First-principles data

crystal  symmetry  system  method  remark  result
bare TiN(100)  -  reaction [C4H7O]* + Mo(cht)(CO)3 → [C4H7O]Mo(cht)(CO)2* + CO (Mo(cht)(CO)3 = tricarbonyl(cycloheptatriene)molybdenum) at a full inhibitor layer of butanal (bound by butanal → C4H7O* + ½ H2; 5.6 per nm²), 1.78 nm² cell, gas at 10 Pa  transition-state theory on optB88-vdW//r2SCAN+rVV10  not checked against measurements; a spectator ligand has slipped on or left its metal; with estimated vibrations  decadic logarithm of the reverse reaction rate constant, k in s⁻¹, at 250 °C 8.4; log10 of the reaction probability per impingement at T = 250 °C -29.4
a single Ru adatom at a B step (with a triangular microfacet), with Co in every third site of its edge, of Ru(0001)  -  -  RPBE  the same calculation in r2SCAN+rVV10 missed its lab check on metal adatoms; functionals disagree on its spin; the added element's arrangement is assumed  ΔE_ads at the bottom of the step, from the free atom (negative for exothermic adsorption) -5.158 eV
initially clean bixbyite Y₂O₃(111) after adsorption of 6.2 HF/nm²  -  removal of one surface atom as H2O(g), cell area 1.94 nm²  r2SCAN+rVV10  not checked against measurements; a rebuilt layer, which a real surface needn't reach; an upper bound  removal energy at the easiest site found, with any ligands taken from the surface 0.83 eV
a-In–Ga–Zn–O with cation ratio In:Ga:Zn = 2:1:2  -  Zn atom (bonded to 4 O; to 5 O without the defect; 2.23 Å from the defect) at an O vacancy (charge 0; the missing O was bonded to 2 In and 2 Zn; nearest metals Zn at 1.8 Å, In at 1.9 Å, Zn at 2.2 Å, In at 2.5 Å and In at 2.9 Å)  r2SCAN  not checked against measurements; a learned potential made the glass; it may ionize in a larger cell; with the core hole its sign may differ  initial-state contribution to the Zn 1s binding energy shift from the average over Zn atoms in the defect-free film 0.27 eV; initial-state ΔBE(Zn 1s) vs. the same atom without the defect 0.52 eV
am-InGaZnO₄ with a surface OH concentration of 6.9 per nm²  -  surface Ga atom (bonded to 4 O; 2.1 Å below the adsorbate-free surface's top heavy atom) beside reacted GaMe3 (split into C2H6Ga (on O) and CH3 (on Ga)), adsorption density 0.86 nm⁻²  PBEsol ΔSCF on r2SCAN+rVV10 geometries  its lab check passed, but had no case like this; one small patch, and a learned potential made the glass; the surface is metastable, as it has a lower form; other products may be lower  binding energy offset of the gallium 2p3/2 photoemission peak from the substrate's own peak 0.62 eV
trigonal Ta₂C  P-3m1, no. 164  molybdenum diffusion by exchange with a vacancy, substitutional on the Ta site, paired with V_Ta  optB86b-vdW on r2SCAN geometries  not checked against measurements; activation energies built on it missed their lab check  migration barrier within the (001) plane 3.13 eV; upper-bound activation energy for migration in three dimensions 5.76 eV; maximum saddle-point energy of the dopant-moving jumps, with the lowest dopant–vacancy pair as zero 3.13 eV
am-HfO₂ with a surface OH concentration of 6.7 per nm²  -  C atom (bonded to 3 H and C) of intact adsorbed BuSH, adsorption density 0.84 nm⁻²  HSE06 ΔSCF on r2SCAN+rVV10 geometries  not checked against measurements; one small patch, and a learned potential made the glass  core-level C 1s binding-energy shift (relative to C bonded to 3 H and C in gaseous BuSH) -0.97 eV
amorphous Si3N4 with 4.3 NH2 and 4.3 NH per nm²  -  reaction [C5H7O2]* + Ru(C6H6)(chd) → [C5H7O2]Ru(C6H6)* + chd (Ru(C6H6)(chd) = (benzene)(1,3-cyclohexadiene)ruthenium) at a full inhibitor layer of acetylacetone (enol) (bound by Hacac + NH2* → C5H7O2* + NH3; 3.4 per nm²), less one molecule per cell,, 1.16 nm² cell  optB88-vdW//r2SCAN+rVV10  not checked against measurements; from a constrained structure, not a true saddle; its edge-sharing tetrahedra may be unusually reactive; one patch of a glass that a learned potential made; the slab has a lower form; the true top may be higher  apparent activation energy relative to the separated reactants 1.66 eV; activation barrier relative to the adsorbed state 2.52 eV
gaseous SiFBr3  -  name: tribromofluorosilane  ωB97M-V without VV10//ωB97X-D3(BJ)  -  net dipole moment 0.69 D; mean static electronic polarizability ⟨α⟩ 12.8 Å^3
bare rutile TiO2(110)  -  etch step *Ti + *OH + HBr(g) → *Ti-Br + H2O(g) (HBr turning OH into H2O; once the site has reacted with 1 HBr), 1.15 nm² cell  RPBE//r2SCAN+rVV10  not checked against measurements; sensitive to the slab's thickness  ΔE (separated reactants → separated products) 0.35 eV; minimum ΔE_rxn over the sites sampled (separated reactants → separated products) 0.36 eV; reaction energy to the adsorbed products, referenced to the separated reactants, excluding desorption -0.49 eV
low-k organosilicate glass (SiCOH) with a 1:3 CH3:Si ratio (Si₃₀C₁₀O₅₅H₃₀ supercell)  -  one HCl molecule, at the limiting aperture of a single model cell, centered 1.02 Å from the closest atom of the undeformed glass, with a nearest contact of 1.89 Å from diffusant H to network O  rev-vdW-DF2 on r2SCAN+rVV10 geometries  not checked against measurements; the glass is a bond-switching model  permeation energy barrier ΔE_perm (top of the easiest pathway through the glass, with the free gas as zero) 0.46 eV; diffusion energy barrier ΔE_diff (top of the easiest pathway through the glass, with the lowest-energy site as zero) 0.89 eV
orthorhombic TaCoSi  Pnma, no. 62  at the r2SCAN equilibrium geometry, lattice constants ordered b < a < c  LAK + Boltzmann transport with a constant mean free path  not checked against measurements  [ρ(B) − ρ(0)]/ρ(0) (orbital, B ⊥ J, mean of three axes, Bλ = 100 T nm) 2.0 %; [ρ(B) − ρ(0)]/ρ(0) (orbital, B ⊥ J, mean of three axes, Bλ = 1000 T nm) 65 %; orbital LMR at B × MFP = 100 T nm (mean of three axes) 0.72 %; orbital LMR at B × MFP = 1000 T nm (mean of three axes) 18 %
single Ru atom adsorbed on the Co(0001) surface at 1/4 ML S coverage  -  -  RPBE  the added element's arrangement is assumed  d_min(adatom–Co) at the saddle point of the lowest-energy hopping path 2.38 Å; transition-state height above the clean surface's topmost atom, for the lowest-barrier hop 0.32 Å; net Bader charge at the saddle point of the lowest-energy hopping path 0.29 e; magnitude of the adatom's Hirshfeld magnetic moment (spin only) at the easiest hop's transition state 2.20 Bohr magnetons
α-cristobalite SiO2(101) with 4.9 single silanols per nm²  -  C atom (in a molecule with no bond to the surface; bonded to H and 2 C; one of 4 alike) of intact adsorbed benzotriazole, coverage 0.61 per nm²  r2SCAN ΔSCF on r2SCAN+rVV10 geometries  its lab check passed, but had no case like this  binding energy Eb of the carbon 1s level with respect to the vacuum level of the surface without adsorbates (calibrated to one measured line) 290.58 eV
amorphous In-Ga-Zn oxide (In:Ga:Zn = 3:1:1)  -  O atom (bonded to 2 In and 2 Ga; 3.59 Å from the defect) at an O vacancy (charge +2; the missing O was bonded to 2 In and 2 Zn; nearest metals Zn at 2.2 Å, In at 2.4 Å, In at 2.5 Å, Zn at 2.7 Å and Ga at 3.4 Å)  LAK on r2SCAN geometries  such values missed their lab check; a learned potential made the glass  ¹⁷O C_Q 4.69 MHz
a regular O atom near the interface of amorphous Al2O3 on amorphous In3GaZn2O8  -  3.9 Å into the amorphous In3GaZn2O8 from interface 1, total charge +1, reaction: O-H → H on another O, sought towards the channel's middle  HISS + transition-state theory with a kT/h prefactor  one path at one site in one model; may include a change elsewhere in the stack; more than one step, with one saddle converged; not checked against measurements  common logarithm of the forward rate coefficient in s⁻¹, with zero-point correction, at 125 °C 5.8; common logarithm of the forward rate coefficient in s⁻¹, with zero-point correction, at 400 °C 8.9
clean p(2×2)-reconstructed Si(100) surface with asymmetric (buckled) dimers after uptake of 10.2 Cl atoms/nm²  -  reaction Cl(g) → Cl(surface), cell area 1.18 nm²  r2SCAN+rVV10  this method missed its lab check on metals; a rebuilt layer, which a real surface needn't reach  coverage-averaged reaction energy, 0 → this coverage -3.69 eV
Sc-doped 180° (010) domain wall (Sc on the Zr site) in the polar orthorhombic Pca2_1 phase of ZrO₂  -  tetragonal order parameter of equal sign on both sides, polar layers in registry, charge q = -1, defect at (0, 0, 0) referred to the nonpolar parent cell, 54 Å² of wall per defect, wall moves by O shifting within its tetrahedral cation cage  r2SCAN on r2SCAN+rVV10 geometries  not checked against measurements  domain-wall motion barrier without the defect, for the same wall area 0.056 eV
Ge on Ga's site with added H near the interface of amorphous Al2O3 on amorphous InGa3Zn2O8  -  2.1 Å into the amorphous InGa3Zn2O8 from interface 1  HISS  one site in one model; one charge is only metastable; the glass itself may hold the carrier; includes a wider rearrangement of the stack; the same calculation in HSE06 missed its lab check  E(+2/+1) − EV, with EV of amorphous InGa₃Zn₂O₈ 4.48 eV
amorphous phase of HfSiO₄  -  reaction Hf-O + H2O → Hf-OH + H-O of one molecule with one Hf-O bond, single typical site, bond length 1.98 Å, target Hf coordination: 6 O, leaving O coordination: 1 Si and 1 Hf, angle to the bond at O: 134°  r2SCAN on r2SCAN+rVV10 geometries  barely checked against measurements; a learned potential made the glass; other bonds change too; probably about 0.2 eV too low, to judge by coupled cluster on molecules; the search is unsure in glasses with a metal; includes the molecule's move from another atom, where it may react more easily; the attacked bond doesn't fully break  Ea (from the molecule's lowest state next to the bond) 1.70 eV
w-AlN  -  As_Al, charge -1, spin 1/2, about Cs symmetry, nucleus: Al with 4 N at 1.82 to 1.91 Å, 3.43 Å from the atom with the most spin  DD-PBE0 on HSE06 geometries  this charge is never the stable one; the isotropic part lacks core polarization  a_iso(²⁷Al) -6.18 MHz; ²⁷Al dipolar hyperfine coupling b (A∥ = a_iso + 2b) 1.05 MHz
the gas-phase oxidative addition Ir(EtCp) + H2O → IrH(EtCp)(OH)  -  -  PW6B95-D3(BJ)//ωB97X-D3(BJ)  the same calculation in ωB97M-V missed its lab check on activation energies; strong spin-orbit coupling is left out  enthalpy of activation at 298 K (triplet pathway, from separated reactants) -32.5 kJ mol⁻¹
gas-phase reaction HfCp2Me2 + H2O → HfCpMe2(OH) + CpH  -  -  transition-state theory on ωB97M(2)//PBE0-D3(BJ)  not checked against measurements; the barrier from the reactants' complex may be much higher  log10 k_eff (s⁻¹) per molecule at 100 Pa co-reactant pressure and 200 °C -8.7; log10 k_eff (s⁻¹) per molecule at 100 Pa co-reactant pressure and 300 °C -6.7; log10 k_eff (s⁻¹) per molecule at 100 Pa co-reactant pressure and 400 °C -5.3
hexagonal La₂O₃  P-3m1, no. 164  Mn_La, most favourable atomic arrangement for each defect charge  DD-r2SCAN  the supercell may bias an open shell's anisotropy; not checked against measurements  ∂E^f/∂ε_biax, (001) plane, tensile ε > 0, q = +2, EF = VBM 204 meV/%; formation energy strain slope, uniaxial tension ∥ [100], q = +2, EF − E_VBM = 0 39 meV/%